Computed values

rev-vdW-DF2 predicts that Zr(CH3CH(CH2)CH3)CpCl2 adsorbed on Al-terminated D023-ZrAl3(110) has a nearest-neighbour Zr_ads–Al_surf distance of 3.04 Å, a nearest-neighbour distance from adsorbate Zr to surface Zr of 3.24 Å, a nearest-neighbour C_ads–Al_surf distance of 2.09 Å, a nearest-neighbour Cl_ads–Al_surf distance of 2.32 Å, a longest intra-adsorbate Zr-C bond length of 2.87 Å and a maximum C–C bond distance in the adsorbate of 1.55 Å.